| compound | symmetry | system | functional | theoretical band gap [eV] |
|---|---|---|---|---|
| Sr$_2$NF(001) surface | Fd$\bar{3}$m, cubic | 13.2 Å thick layer | r2SCAN | 1.20 |
| TiAu2Zn2 | Cmcm | (001) surface, 8.6 Å film | HSE06 | 0.00 |
| Pd4Au3 | C2/m | - | AM05 | 0.00 |
| Pd$_2$Ge | I4/mmm, tetragonal | - | HSE06 | 0.00 |
| ThPtIn(10$\bar{1}$0) surface | P$\bar{6}$2m, hexagonal | 13.0 Å thick layer | r2SCAN+SOC | 0.00 |
| ordered Ge$_{2.5}$Si$_{1.5}$C | Imm2, orthorhombic | - | HISS | 0.00 |
| Ca8Mg2Rh | - | (001) film, about 13 Å thick (on the ordered crystal's own axes) | HSE06 | 0.00 |
| Ag$_3$PTe$_4$(100) surface | Pmn2$_1$, orthorhombic | 8.6 Å thick layer | HSE06 | 1.61 |
| YScSe2 | R3m | (11-20) surface, 3.8 Å film | LDA | 0.00 |
| CsBH4 | F-43m | (001) surface, 10.8 Å film | HISS | 7.23 |
| TaNbMoCr(110) surface | F$\bar{4}$3m, cubic | 8.9 Å thick layer | HSE06 | 0.00 |
| Hg$_3$SeTe$_2$(100) surface | I$\bar{4}$m2, tetragonal | 9.1 Å thick layer | HSE03 | 0.98 |
| FrAgF5 | C2/m | (100) surface, 8.9 Å film | HISS | 0.00 |
| HgTl | Pm$\bar{3}$m, cubic | - | r2SCAN | 0.00 |
| AgAuS$_2$(010) surface | C2/m, monoclinic | 5.4 Å thick layer | HISS | 0.00 |
| Sc$_5$PSe$_4$(100) surface | I4/m, tetragonal | 17.0 Å thick layer | PBEsol | 0.00 |